- Hf<sub>3</sub>CN<sub>2</sub> (0 0 1) surface (Immm), slab thickness = 19.3 Å: r2SCAN+SOC (remark: doubtful: it includes the strain energy of another functional's geometry) surface energy 2.7 J/m²
- TaVSe<sub>4</sub> (P-6m2), neutral vanadium-on-tantalum antisite, in-plane strain: -0.8% biaxial, plane: (0001), cell size: 24 atoms, μ<sub>i</sub> = μ<sub>i</sub>(pure element): DFT (PBE) (remark: doubtful: it includes the strain energy of another functional's geometry) formation energy 0.1 eV